adsorbed NO on Al/Cu-terminated θ-CuAl₂(101), periodic surface cell of 1.41 square nanometres by r2SCAN+rVV10//rev-vdW-DF2 (remark: not checked against measurements; the surface itself rearranges) → mean adsorption energy per adsorbate (negative if bound) (4.3 per nm²) -2.99 eV, mean adsorption energy per adsorbate (negative if bound) (5.7 per nm²) -2.89 eV
an adlayer of AlCl on Rh(100), 1.16 nm² cell by r2SCAN+rVV10//rev-vdW-DF2 (remark: not checked against measurements; a forced packing, past saturation) → mean adsorption energy per adsorbate (negative if bound) (13.8 per nm²) -3.26 eV
layer of adsorbed AlCl on Al-terminated D0₂₃-ZrAl₃(110), periodic surface cell of 1.47 square nanometres by rev-vdW-DF2 (remark: not checked against measurements) → mean adsorption energy per adsorbate (negative if bound) (0.7 per nm²) -1.85 eV, mean adsorption energy per adsorbate (negative if bound) (2.7 per nm²) -2.04 eV, mean adsorption energy per adsorbate (negative if bound) (4.1 per nm²) -2.03 eV, mean adsorption energy per adsorbate (negative if bound) (5.4 per nm²) -2.04 eV, mean adsorption energy per adsorbate (negative if bound) (6.8 per nm²) -1.99 eV, mean adsorption energy per adsorbate (negative if bound) (8.2 per nm²) -1.94 eV
AlF adsorbed on Ir(100), periodic surface cell of 1.19 square nanometres by rev-vdW-DF2 (remark: not checked against measurements) → mean adsorption energy per adsorbate (negative if bound) (0.8 per nm²) -4.01 eV, mean adsorption energy per adsorbate (negative if bound) (3.4 per nm²) -4.22 eV, mean adsorption energy per adsorbate (negative if bound) (6.7 per nm²) -4.23 eV, mean adsorption energy per adsorbate (negative if bound) (8.4 per nm²) -4.15 eV, mean adsorption energy per adsorbate (negative if bound) (10.1 per nm²) -4.05 eV, mean adsorption energy per adsorbate (negative if bound) (11.8 per nm²) -3.90 eV